Simulation summary

- scheelite-type BaWO₄, Mn replacing W, 1/4 substitution: r2SCAN+rVV10 total spin magnetic moment of the cell 1 Bohr magnetons, maximum local spin moment 0.810 Bohr magnetons
- H₆AlO₄Br [C2/c, monoclinic], Te replacing Br, 1/4 substitution: r2SCAN total spin magnetic moment of the cell 1 Bohr magnetons, maximum local spin moment 0.398 Bohr magnetons
- cation-ordered rock salt Li₃NbO₄, Mn replacing Li, 1/12 substitution: TASK total spin magnetic moment of the cell 4 Bohr magnetons, maximum local spin moment 4.383 Bohr magnetons
- ordered Cd₀.₇₅Zn₀.₂₅Se₀.₇₅Te₀.₂₅ [Pmm2, orthorhombic], neutral vacancy on the Cd sublattice (site 3 of 3), 32-atom host supercell: r2SCAN (remark: doubtful: the moment doesn't fit the electron count, so bands are partly filled on this k-mesh) total spin magnetic moment of the cell 0.586 Bohr magnetons, maximum local spin moment 0.056 Bohr magnetons
- wurtzite ZnS [P63mc], Ru substituting for Zn, 1 in 18: r2SCAN (remark: doubtful: a missing or small moment may come from starting with too little spin, or none) total spin magnetic moment of the cell 2 Bohr magnetons, maximum local spin moment 1.307 Bohr magnetons
- W4MoS7Se3 [Cm], neutral W vacancy (site 2 of 4), 30-atom cell: HISS (remark: doubtful) total spin magnetic moment of the cell 0.500 Bohr magnetons, maximum local spin moment 0.176 Bohr magnetons
- KMnSbCl6 [P312], neutral Cu interstitial, 27-atom cell: HLE16 total spin magnetic moment of the cell 16 Bohr magnetons, maximum local spin moment 4.659 Bohr magnetons
- ordered Mg₀.₄Cd₀.₆S₀.₈Te₀.₂ [I-4m2, tetragonal], Ga replacing Cd (next to 4 S), 1/15 substitution: r2SCAN+D3(BJ) (remark: doubtful) total spin magnetic moment of the cell 0.250 Bohr magnetons, maximum local spin moment 0.054 Bohr magnetons
- Cs₂TiP₂ [Ibam, orthorhombic], vanadium replacing Ti, 1/6 substitution: LDA total spin magnetic moment of the cell 1 Bohr magnetons, maximum local spin moment 0.666 Bohr magnetons
- Pb7Se4Te3 [Cm], neutral Se-on-Pb antisite (site 2 of 7), 42-atom cell: PBEsol total spin magnetic moment of the cell 1.959 Bohr magnetons, maximum local spin moment 0.536 Bohr magnetons
- Ag₂GeS₃ [Cm, monoclinic], Be replacing Ge, 1/6 substitution: PBEsol (remark: doubtful) total spin magnetic moment of the cell 0.191 Bohr magnetons, maximum local spin moment 0.019 Bohr magnetons
- ordered In₀.₇₅Ga₀.₂₅P₀.₇₅As₀.₂₅ [Amm2, orthorhombic], neutral vacancy on the P sublattice (next to 4 In), 32-atom host supercell: r2SCAN (remark: doubtful) total spin magnetic moment of the cell 0.444 Bohr magnetons, maximum local spin moment 0.048 Bohr magnetons
- RuTlF₆ [R-3, rhombohedral], Ti replacing Ru, 1/4 substitution: r2SCAN total spin magnetic moment of the cell 8 Bohr magnetons, maximum local spin moment 1.777 Bohr magnetons
- Zn₁₃Fe₂S₆Se₉ [P1, triclinic], near configuration: PBEsol total spin magnetic moment of the cell 8 Bohr magnetons, maximum local spin moment 3.211 Bohr magnetons
- NiAs-type MgTe [P6₃/mmc, hexagonal], Ge replacing Te, dopant: Ge, 2.78%: EV93 total spin magnetic moment of the cell 2.009 Bohr magnetons, maximum local spin moment 0.483 Bohr magnetons
- rhombohedral double perovskite Ba₂BiTaO₆, Co replacing Bi, 1/4 substitution: r2SCAN (remark: doubtful: the moment doesn't fit the electron count, so bands are partly filled on this k-mesh) total spin magnetic moment of the cell 3.407 Bohr magnetons, maximum local spin moment 2.771 Bohr magnetons
- NaH4O2I [P-1], Te substituting for I, 1 in 6: optB86b-vdW total spin magnetic moment of the cell 0.999 Bohr magnetons, maximum local spin moment 0.407 Bohr magnetons
- Cs2LiYI6 [Fm-3m], neutral Li vacancy, 40-atom cell: HSE06+SOC (remark: doubtful) total spin magnetic moment of the cell 0.946 Bohr magnetons
- Sr₃HfGe₂O₉ [P-3m1, trigonal], Ga replacing Ge, 1/6 substitution: PBEsol (remark: doubtful: the moment doesn't fit the electron count, so bands are partly filled on this k-mesh) total spin magnetic moment of the cell 0.855 Bohr magnetons, maximum local spin moment 0.046 Bohr magnetons
- LuMnO3 [Pnma], Pb substituting for Mn, 25% Pb: PBEsol total spin magnetic moment of the cell 11 Bohr magnetons, maximum local spin moment 3.164 Bohr magnetons
- Fr₄OCl₂ [I4/mmm, tetragonal], F replacing O, 1/5 substitution: r2SCAN+D3(BJ) (remark: doubtful: the moment doesn't fit the electron count, so bands are partly filled on this k-mesh) total spin magnetic moment of the cell 0.749 Bohr magnetons, maximum local spin moment 0.007 Bohr magnetons
- Fe3Ge [Fm-3m]: HSE06 (remark: doubtful) total spin magnetic moment of the cell 33.27 Bohr magnetons
- AlN [F-43m, cubic], Li replacing Al, 1/27 substitution: TASK total spin magnetic moment of the cell 1.998 Bohr magnetons, maximum local spin moment 0.295 Bohr magnetons
- Zn₂Cr₃GaSe₈ [R-3m, rhombohedral], neutral Ga-on-Cr antisite, 28-atom host supercell: r2SCAN (remark: not the ground state) total spin magnetic moment of the cell 15 Bohr magnetons, maximum local spin moment 3.030 Bohr magnetons